Crystal; Symmetry; Method; Reflectance (λ = 450 nm) [%]; Reflectance (λ = 550 nm) [%]; Reflectance (λ = 633 nm) [%]; Reflectance (λ = 650 nm) [%]
rhombohedral Ti₃Rh₄Zn; R3̄m; DFT-r2SCAN; 53; 48; 47; 47
Sc4AsP2Se; P2/m; DFT-r2SCAN; 38; 36; 34; 34
cubic AgInGa; F4̄3m; DFT-r2SCAN; 86; 83; 82; 82
monoclinic ZnGa₄Al₂; P2₁/m; DFT-r2SCAN; 86; 86; 86; 86
rhombohedral Mg₃Au₂Al₇; R3̄m; DFT-r2SCAN; 78; 78; 77; 77
Y3Cu4Ge2; P-62m; DFT-r2SCAN; 48; 46; 45; 45
cubic MnPtZn₂; Fm3̄m; DFT-r2SCAN; 37; 48; 54; 55
Sc6RhZn5; Cmmm; DFT-r2SCAN; 42; 46; 49; 49
orthorhombic La₂Cu₅Ga; Cmcm; DFT-r2SCAN; 52; 53; 62; 64
orthorhombic Zr₅Si; Cmmm; DFT-r2SCAN; 52; 57; 59; 59
orthorhombic Ba₃Au₃Zn₂; Cmcm; DFT-r2SCAN; 53; 60; 62; 62
tetragonal Ti₂AlSn; P4/mmm; DFT-r2SCAN; 44; 44; 47; 47
cubic HoRh₃B; Pm3̄m; DFT-r2SCAN; 63; 53; 54; 54
tetragonal Sr₂Cu₄InGe₃; P4̄m2; DFT-r2SCAN; 31; 56; 63; 63
orthorhombic NiPdSi₂; Pmc2₁; DFT-r2SCAN; 49; 49; 48; 47
CaCu3Co4O12; Im-3; r2SCAN+U; 33; 37; 32; 32
rhombohedral BaMg₂Au₂Ga₂; R3̄m; DFT-r2SCAN; 43; 48; 55; 55
cubic CoZnSb; F4̄3m; DFT-r2SCAN; 46; 50; 52; 50
Mg3Pd20Si6; Fm-3m; DFT-r2SCAN; 50; 54; 63; 64
orthorhombic NbIr₅; Cmmm; DFT-r2SCAN; 65; 66; 66; 66
monoclinic Sn₆P₂Se₃S; C2/m; r2SCAN+rVV10; 68; 67; 61; 60
Y5ScCu6; Immm; DFT-r2SCAN; 33; 41; 47; 51
Y3Rh4Zn; R-3m; DFT-r2SCAN; 40; 46; 55; 56
tetragonal SrAu₂GaAl; P4/nmm; DFT-r2SCAN; 69; 74; 76; 75
orthorhombic ScTaB₄; Immm; DFT-r2SCAN; 49; 53; 56; 56
hexagonal Y₃Mg₃Ir₂Pt; P6̄2m; DFT-r2SCAN; 57; 54; 60; 61
EuNiIO6; P312; DFT-r2SCAN; 14; 12; 12; 11
NiAs-type chromium monotelluride; P6₃/mmc; DFT-r2SCAN; 22; 19; 23; 26
orthorhombic Ta₄Ga₂N; Pbam; DFT-r2SCAN; 50; 50; 52; 52
tetragonal Ta₅Nb₂; I4/mmm; DFT-r2SCAN; 46; 41; 51; 56
orthorhombic Y₃Au₄Zn₄; Immm; DFT-r2SCAN; 49; 62; 68; 68
Sr5Pd2Zn5; C2/m; DFT-r2SCAN; 51; 63; 66; 67